First-principles data

* crystalline Os3Nb/a-Al2O3: r²SCAN (remark: a learned potential made the glass) work function of the parted electrode 4.565 eV, unrelaxed work of separation 2.278 J/m²
* orthorhombic Mo2C (010)/hexagonal V2AlC (0001) interface: r2SCAN+rVV10 work of separation 5.31 J/m², shortest distance across 2.04 Å, contact potential -0.52 eV
* hexagonal Hf3Al3C5 (0001)/hexagonal SrIn2P2 (0001) interface: r2SCAN+rVV10 (remark: this method failed a lab check: work of separation) work of separation 2.06 J/m²
* orthorhombic ScAlN2 (110) [wurtzite (10-10)]/cubic SrTiO3 (110) interface: r2SCAN+rVV10 work of separation 1.46 J/m², shortest distance across 1.78 Å, interface dipole -0.26 eV
* Si (111) contacted by TiSi2, with interfacial F: r2SCAN with HSE06 band edges (remark: this method failed its lab check) electron barrier 0.36 eV, hole barrier 0.76 eV
* junction between Na0.5Ag0.5TaO3 and NaTaO3, coherently strained to (001)-oriented SrTiO3: a dielectric-dependent hybrid with spin–orbit coupling hole barrier from the first layer into the second 0.858 eV, computed first layer's gap 3.477 eV, computed second layer's gap 4.452 eV
* zinc blende-type SiC (110) covered by Ag (111): r2SCAN+rVV10 spacing 2.14 Å
* Fm-3m BaF2(111) on Fm-3m Ni(111): r2SCAN+rVV10 (remark: this method missed its lab check) static permittivity of the film along the normal 7.39
* film of hexagonal TaB2 (10-11) on hexagonal SrAgP (10-12): r2SCAN+rVV10 with HSE06 band edges (remark: this method failed a lab check: a barrier's change between two metals on one substrate) electron barrier 0.68 eV, hole barrier 0.27 eV
* trigonal La2O3 (0001)/cubic MgTe2 (110) interface: r2SCAN+rVV10 work of separation 1.02 J/m², shortest distance across 1.88 Å, interface dipole -1.47 eV
* P63/mmc NiSb(10-11) on P4mm PbTiO3(100): r2SCAN+rVV10 (remark: this method failed a lab check: work of separation) work of separation 1.43 J/m²
* AlGaN2 (000-1) contacted by Zr3Ir: r2SCAN with HSE06 band edges (remark: this method failed its lab check) electron barrier 2.16 eV, hole barrier 2.02 eV
* cubic TaC (100)/cubic SrTe (100) interface: r2SCAN+rVV10 (remark: this method failed a lab check: work of separation) work of separation 0.67 J/m²
* InAlAs2 (110) contacted by ScIr: r2SCAN with HSE06 band edges (remark: this method failed its lab check) electron barrier 0.42 eV, hole barrier 0.94 eV
* cubic Nb (100)/cubic GeTe (100) interface: r2SCAN+rVV10 (remark: this method failed a lab check: work of separation) work of separation 3.44 J/m²
* Bi(0001) on WO3(010) (monoclinic tungsten trioxide structure): r2SCAN+rVV10 spacing 1.87 Å
* tetragonal MgGeAs2 (001)/tetragonal MgSiAs2 (001) stack, lattice match 2: HSE (remark: not checked against measurements) valence offset (film less substrate) 0.17 eV, conduction offset (film less substrate) -0.06 eV
* MgS0.5625Se0.4375/ZnSe0.5Te0.5 on MgS0.5625Se0.4375(001): HSE06 with spin–orbit coupling electron barrier from the first layer into the second -0.152 eV, hole barrier from the first layer into the second -1.801 eV, computed first layer's gap 3.895 eV, computed second layer's gap 1.942 eV
* AlAs (001) contacted by Hf: r2SCAN with HSE06 band edges (remark: this method failed a lab check: a barrier's change between two contacts on one III–V crystal; this method failed a lab check: a barrier's change between two nitrides or other such compounds on Si or Ge) electron barrier 0.66 eV, hole barrier 1.33 eV
* GaN channel with an a-Ba0.8Si0.2O1.2 dielectric: r2SCAN with hybrid band edges (remark: a learned potential made the glass; this method failed a lab check: barrier for electrons) electron barrier 1.479 eV
* I-42d AgGaS2(103) on I-42d AgInS2(103): HSE (remark: not checked against measurements) valence offset (film less substrate) -0.09 eV, conduction offset (film less substrate) 0.73 eV
* orthorhombic ZnSiN2 (010)/cubic Ca2Ta2O7 (100) stack: r2SCAN+rVV10 with HSE06 band edges valence offset (film less substrate) -0.62 eV, conduction offset (film less substrate) 0.55 eV
* tetragonal Ti5Si4 (001)/cubic SrPo (100) interface: r2SCAN+rVV10 shortest distance across 2.76 Å, interface dipole 0.35 eV
* Fm-3m Pd(110) on Fd-3m La2Hf2O7(110): r2SCAN+rVV10 with HSE06 band edges (remark: this method failed a lab check: a barrier's change between two metals on one substrate) electron barrier 2.83 eV, hole barrier 3.08 eV
* P6/mmm YSi2(11-20) on Fd-3m La2Zr2O7(110): r2SCAN+rVV10 (remark: this method failed a lab check: work of separation) work of separation 0.88 J/m²
* TiSi (001) covered by K (110): r2SCAN+rVV10 work of separation 0.84 J/m², work of adhesion (at most twice the metal's surface energy) 0.26 J/m², contact angle 0 degrees, spacing 2.53 Å
* InGaP2 channel with an a-Mg0.6Al0.4O1.2 dielectric: dielectric-dependent PBE0 (remark: a learned potential made the glass; this method failed its lab check) computed insulator gap 6.399 eV
* crystalline Ti3ScN4/a-Al2O3, interfacial oxygen 4.5 nm⁻²: r²SCAN (remark: a learned potential made the glass; this method failed its lab check) effective work function 5.364 eV
* hexagonal Hf (0001)/cubic LaMg2 (111) interface: r2SCAN+rVV10 work of separation 2.55 J/m², shortest distance across 2.85 Å, contact potential 1.60 eV
* hexagonal ZrTe (11-20)/cubic GaP (111)B interface: r2SCAN+rVV10 shortest distance across 2.71 Å, interface dipole -0.61 eV
* HfO2 (001) [Pbca]/cubic Bi12SiO20 (100) interface: r2SCAN+rVV10 work of separation 1.65 J/m², shortest distance across 2.00 Å
* tetragonal WB (001)/tetragonal HfO2 (001) interface: r2SCAN+rVV10 shortest distance across 2.09 Å, interface dipole 0.27 eV